Computed values

When MnO6SnZr [P4_2nm] is calculated with r²SCAN+U, the O c-axis RMS displacement at 298 K is 0.066 angstrom and the O RMS displacement ⊥ c at 298 K is 0.077 angstrom.
We ran r²SCAN on Al12O19Sr [P6_3mc] and found that its Sr c-axis RMS displacement at 298 K is 0.077 angstrom, its Sr RMS displacement ⊥ c at 298 K is 0.075 angstrom, its Al c-axis RMS displacement at 298 K is 0.063 angstrom, its Al RMS displacement ⊥ c at 298 K is 0.054 angstrom, its O c-axis RMS displacement at 298 K is 0.064 angstrom and its O RMS displacement ⊥ c at 298 K is 0.061 angstrom.
We ran r²SCAN on CaNbO3 [Pnma] and found that its u_rms(Ca) along a at 298 K is 0.086 angstrom, its Ca rms displacement from equilibrium along b, ⟨u_b²⟩^(1/2), at 298 K is 0.093 angstrom, its Ca c-axis RMS displacement at 298 K is 0.091 angstrom, its u_rms(Nb) along a at 298 K is 0.055 angstrom, its Nb rms displacement from equilibrium along b, ⟨u_b²⟩^(1/2), at 298 K is 0.052 angstrom and its Nb c-axis RMS displacement at 298 K is 0.055 angstrom.
When GeMgMn [P4/nmm] is calculated with r²SCAN, the Mg c-axis RMS displacement at 298 K is 0.091 angstrom, the Mg RMS displacement ⊥ c at 298 K is 0.109 angstrom, the Mn c-axis RMS displacement at 298 K is 0.081 angstrom, the Mn RMS displacement ⊥ c at 298 K is 0.083 angstrom, the Ge c-axis RMS displacement at 298 K is 0.081 angstrom and the Ge RMS displacement ⊥ c at 298 K is 0.084 angstrom.